1. 3C-SiC in F-43m, Pt on C's site, charge +1, 1 unpaired electron: PBEsol (remark: from a small supercell, whose images affect the defect strongly; rough, as it relaxed to another structure than r2SCAN's; that move may be an artifact of one k-point; rough, as its distortion may be an artifact of one k-point) minimum principal value of the onsite force-constant tensor Φ_ii of the platinum atom 20.9 eV/Å², intermediate principal on-site spring constant k_mid of platinum 21.0 eV/Å², maximum principal value of the onsite force-constant tensor Φ_ii of the platinum atom 25.1 eV/Å²